First-principles data

La2AlSi (P21/m) was studied in r²SCAN, where its density of states within about 0.2 eV of the Fermi level equals 0.841 states/eV per atom.
A (11-20) slab of hexagonal FeSbZr (P6₃mc) (10.8 Å film) was studied in r²SCAN, where its density of states within about 0.2 eV of the Fermi level equals 0.525 states/eV per atom, its spin polarisation near the Fermi level equals -2.81 % and its largest spin moment on one atom equals 2.830 μB.
tetragonal FePt₃ (I4/mmm) was studied in OFR2, where its density of states within about 0.2 eV of the Fermi level equals 1.000 states/eV per atom, its mean Fermi velocity equals 2.798 10⁵ m/s, its spin polarisation near the Fermi level equals -3.10 % and its largest spin moment on one atom equals 3.243 μB. Experiment gives FePt3 (Cu3Au type, Pm-3m) an ordered moment of 3.3 μB (for Fe, atomically ordered, neutron diffraction).
A (101) slab of tetragonal Ge₂Ni₂Sr (I4/mmm) (11.5 Å film) was studied in vdW-DF2, where its density of states within about 0.2 eV of the Fermi level equals 0.669 states/eV per atom.
Within GGA-PBEsol, Fe3CoNi (P4mm) is found to have a density of states within about 0.2 eV of the Fermi level of 1.185 states/eV per atom, a spin polarisation near the Fermi level of 5.37 %, a shear modulus (Hill average) of 65.87 GPa, a Young's modulus (Hill average) of 165.0 GPa, an elastic constant C11 of 294.7 GPa and an elastic constant C12 of -21.52 GPa.
rhombohedral ordered Sn₀.₂₅Ge₀.₇₅ (R-3) was studied in r2SCAN+rVV10, where its density of states within about 0.2 eV of the Fermi level equals 0.196 states/eV per atom.
The (100) surface of Pt2PdB (Cmcm) (6.7 Å film) was studied in HSE12s (remark: doubtful), where its density of states within about 0.2 eV of the Fermi level equals 0.289 states/eV per atom.
Within WC, a (100) slab of orthorhombic Ag₂Au₃In (Pmmn) (7.2 Å film) (remark: doubtful) is found to have a density of states within about 0.2 eV of the Fermi level of 0.325 states/eV per atom.
Within optB88-vdW, a sheet of TaSe2 (R-3m) (3 layers) is found to have a density of states within about 0.2 eV of the Fermi level of 0.621 states/eV per atom.
A (10-10) slab of hexagonal InTi₅ (P-62m) (13.1 Å film) was studied in GGA-PBEsol, where its density of states within about 0.2 eV of the Fermi level equals 1.470 states/eV per atom.
A (110) slab of orthorhombic B₂Hf₂In (Cmmm) (6.1 Å film) was studied in GGA-PBEsol, where its density of states within about 0.2 eV of the Fermi level equals 0.496 states/eV per atom.
A (001) film of Ge₂MoSi₄Ti₂ (about 13 Å thick (on the ordered crystal's own axes), with Sn for the outermost Si) was studied in GGA-PBEsol, where its density of states within about 0.2 eV of the Fermi level equals 0.645 states/eV per atom, its spin polarisation near the Fermi level equals 14.70 % and its largest spin moment on one atom equals 0.500 μB.
A (11-20) slab of rhombohedral Al₃Cu (R-3m) (5.6 Å film) was studied in optB86b-vdW (remark: doubtful), where its density of states within about 0.2 eV of the Fermi level equals 0.349 states/eV per atom.
Within r²SCAN, a (101) slab of tetragonal GaPtSi (P4/nmm) (10.1 Å film) (remark: doubtful) is found to have a density of states within about 0.2 eV of the Fermi level of 0.451 states/eV per atom.
Within r2SCAN+SOC, a (10-11) slab of rhombohedral AgPd₄ (R-3m) (9.5 Å film) is found to have a density of states within about 0.2 eV of the Fermi level of 1.580 states/eV per atom.
Within r²SCAN, monoclinic GePdY₂ (P2₁/m) is found to have a density of states within about 0.2 eV of the Fermi level of 0.259 states/eV per atom.